compound & space group & system & method & result \\
\hline
wurtzite beryllium selenide & - & - & r²SCAN+rVV10 & formation energy per atom -0.94 eV per atom \\
Sr2NiGa5Si (strontium nickel gallium silicide) & P63/mmc, No. 194 & - & r²SCAN & formation energy per atom -0.34 eV per atom \\
MgZrSe3 (magnesium zirconium selenide) & P63/mmc, No. 194 & - & r²SCAN+rVV10 & formation energy per atom -1.30 eV per atom \\
Co2Ni4Si3 (cobalt nickel silicide) & Pnma, No. 62 & - & r²SCAN & largest atom-resolved magnetic moment 1.17 Bohr magnetons; spontaneous magnetization 0.00 T; absolute value of the spin polarization at EF 0.00 %; energy of the lowest non-ferromagnetic order relative to the ferromagnetic state -14 meV per magnetic atom \\
FeCo3Rh4Si4 & Pm & - & r²SCAN & K0 214 GPa \\
intermetallic SrHfPtAu2 & Cmcm, No. 63 & - & r²SCAN & atomic volume 22.2 Å³/atom \\
Ag3(HSeO4)(SeO4) & P1, No. 1 & - & AFQMC on cohesion (with the RPA's size correction) & AFQMC cohesive energy 3.34 eV per atom; fraction of the cohesive energy due to electron correlation 60 % \\
BaCaBO3F & Pnma, No. 62 & - & a learned potential, on a structure that the potential relaxed and DFT didn't & volume after relaxation with a machine-learning interatomic potential instead of DFT 15.20 Å³/atom; formation energy from a machine-learning potential on its own relaxed structure without DFT relaxation -3.340 eV per atom; ML-potential decomposition energy (negative if stable, structure relaxed by the potential and not by DFT) 103 meV atom⁻¹ \\
(001)-oriented KSrRhNbO6 surface & Fddd, No. 70 & - & GGA-PBEsol & surface energy γ 0.99 J m-2 \\
Tl2Sb2SeS3 & P-1 & (100) surface & r²SCAN & surface energy γ 0.06 J m-2 \\
LaGeP2 & P-1, No. 2 & - & r²SCAN+rVV10 & atomic volume 23.7 Å³/atom \\
intermetallic Ti3Nb2Mn6Sn & P-3m1, No. 164 & - & r²SCAN & G 84 GPa; modulus of elasticity 199 GPa \\